First-principles data

Task: estimate the MACE-MPA-0 (machine-learned potential) result for tetragonal Lu₂YMgO [P4/mmm].
Answer: Hill-averaged shear modulus GH 39.37 GPa, E_Hill 101.7 GPa, elastic stiffness coefficient c11 107.8 GPa, elastic stiffness coefficient c12 71.16 GPa, elastic stiffness coefficient c13 62.47 GPa and elastic stiffness coefficient c33 122.2 GPa

Task: estimate the PET-OMat-S (machine-learned potential) result for tetragonal Mn₃Nb₂V [P4/mmm].
Answer: E_f -0.2 eV per atom

Q: What does DFT-PBEsol give for monoclinic ordered SiSe₁.₅S₀.₅ [C2]?
A: The E_f is -0.5 eV per atom.

Task: estimate the PET-OMat-S (machine-learned potential) result for Y2NS [P63/mmc].
Answer: lowest optical-branch frequency at the BZ center (negative for an imaginary mode) 83.93 1/cm

Experimentally, Mg2Si (Fm-3m) has a band gap of 0.77 eV (antifluorite, 0 K).
Task: estimate the DFT-HSE06 result for antifluorite dimagnesium silicide.
Answer: computed band gap Eg 0.6 eV

Q: What does SG4 give for tetragonal Sr₂LiAsO [P4/mmm]?
A: The mean atomic volume is 21 Å³/atom.

Q: What does r2SCAN+D3(BJ)-ATM give for monoclinic ordered AcLuTe₁.₅S₁.₅ [Cm]?
A: The harmonic average of the effective mass of holes over crystal directions is 0.508 m_0 and the AcLuS₃–AcLuTe₃ mixing energy (Cmcm endmembers as reference) is 46.21 meV/atom.

Q: What does DFT-PBEsol give for AuInAg2 [P4mm]?
A: The electronic DOS in a window of about ±0.2 eV centered on the Fermi energy is 0.345 states/eV per atom, the elastic stiffness coefficient c11 is 97.01 GPa, the elastic stiffness coefficient c12 is 99.83 GPa, the elastic stiffness coefficient c13 is 97.46 GPa, the elastic stiffness coefficient c33 is 177.4 GPa and the elastic stiffness coefficient c44 is 29.62 GPa.

Q: What does DFT-r2SCAN give for orthorhombic PbSn₅S₂Se₂Te₂ [Amm2]?
A: The E_f is -0.4 eV per atom.

Q: What does DD-r2SCANH give for tetragonal Al₂InAs₃ [I4̄m2]?
A: The computed band gap Eg is 2.0 eV.

Task: estimate the HSE06+D3 result for trigonal VMgCaI₆ [P312] (+1% (0001) biaxial strain).
Answer: a-axis length 7.429 angstrom, c-axis lattice parameter 7.058 angstrom, density 4.316 g/cm^3, ⟨dNN⟩ 2.919 angstrom, distance from magnesium to the closest atom in its first coordination shell 2.940 angstrom and d_max from Mg to its first coordination shell 2.940 angstrom

Task: estimate the AM05 result for orthorhombic InPdTi [Cmcm].
Answer: total magnetic moment per atom 0.2 μ_B/atom

Q: What does DFT (LDA) give for Sn7S3Se4 [R3m]?
A: The mean atomic volume is 25 Å³/atom.

Q: What does DFT-HSE06 give for Rb2CdF6 [Fm-3m]?
A: The mean atomic volume is 19 Å³/atom.

Task: estimate the DFT-HSE06 result for orthorhombic ZnPtCa₂ [Amm2].
Answer: bulk elastic modulus 44 GPa

Q: What does SCAN give for monoclinic CaAs₂ [P2₁/m]?
A: The computed band gap Eg is 0.0 eV.

Task: estimate the DFT-HSE06 result for tetragonal ZnCoRhTa [I4̄m2] (P = 5 GPa).
Answer: mean atomic volume 13 Å³/atom

Task: estimate the WC result for tetragonal ordered Mg₀.₂Hg₀.₈Se₀.₈Te₀.₂ [I4̄m2].
Answer: lowest optical-branch frequency at the BZ center (negative for an imaginary mode) 16.05 1/cm

Q: What does PBEsol+SOC give for corundum vanadium trioxide [R3̄c] (-2% (101̄0) biaxial strain)?
A: The total magnetic moment per atom is 0.4 μ_B/atom.

Q: What does DFT-PBEsol give for orthorhombic VK₂Br₃F [Immm] (constrained to the K₂VCl₃F lattice)?
A: The electronic DOS in a window of about ±0.2 eV centered on the Fermi energy is 0.221 states/eV per atom, the spin polarization ratio near the Fermi energy is 100 % and the highest spin moment of any atom is 2.248 Bohr magnetons.

Q: What does HISS give for CsLiMgS2 [C2/m] (remark: without LO-TO splitting)?
A: The highest Γ-point phonon frequency is 423 1/cm.

Task: estimate the rVV10 result for triclinic ordered AlTe₀.₇₅Se₀.₂₅At [P1] (P = 1 GPa).
Answer: mean atomic volume 35 Å³/atom

Q: What does PBEsol+DMFT give for orthorhombic IrMn [Cmmm] (remark: not the ground state)?
A: The largest persistent d-electron local moment in the paramagnet is 1.400 Bohr magnetons, the largest instantaneous d-electron local moment is 2.428 Bohr magnetons and the effective mass enhancement is 2.550.

Q: What does r2SCAN0 give for monoclinic ordered In₀.₂₅Ga₀.₇₅As₀.₅Sb₀.₅ [Pm]?
A: The computed band gap Eg is 1.3 eV.

Task: estimate the DFT-HSE06 result for TeN2 [Fd-3m] (on the lattice of WN2).
Answer: lowest optical-branch frequency at the BZ center (negative for an imaginary mode) -232.3 1/cm

Q: What does DFT-PBEsol give for orthorhombic GaSbNAs [Pmn2₁]?
A: The mean atomic volume is 19 Å³/atom.

Q: What does DFT-HSE06 give for orthorhombic CdSr₂Sb₂ [Cmc2₁] (uniaxial strain ∥ [001]: -0.5%)?
A: The d_max from Sb to its first coordination shell is 3.444 angstrom and the average lateral strain is 0.120 %.

Q: What does DFT-PBEsol give for tetragonal Cu₃SbTe₄ [I4̄2m]?
A: The mean atomic volume is 27 Å³/atom.

Q: What does DFT-HSE06 give for trigonal Si₅Sn [P3m1]?
A: The conduction-band effective mass is 0.28 m_0.

Task: estimate the DFT-r2SCAN result for tetragonal MnInP [P4/nmm].
Answer: E_f 0.0 eV per atom

Task: estimate the HSE06+D3(BJ) result for triclinic ordered SeIBr₀.₅Cl₀.₅ [P1].
Answer: maximum zone-centre vibrational frequency of the computational cell 373.7 1/cm and SeICl–SeIBr mixing energy (P1 endmembers as reference) -0.991 meV/atom

Task: estimate the DFT-PBEsol result for monoclinic ordered BeSnP₁.₅As₀.₅ [C2] (-2.4% (001) biaxial strain).
Answer: mean atomic volume 19 Å³/atom